Task: estimate the rev-vdW-DF2 result for NbC in Amm2.
Answer: electronic density of states near the Fermi level (within about 0.4 eV) 0.755 states/eV per atom